Q: What does rev-vdW-DF2 give for Rh(211) with adsorbed HCOOH?
A: The smallest bond length between O of the adsorbate and Rh of the surface is 2.13 Å, the maximum O-C bond length within the adsorbate is 1.31 Å, the d(C–H) in the adsorbate is 1.10 Å and the d(O–H) in the adsorbate is 1.02 Å.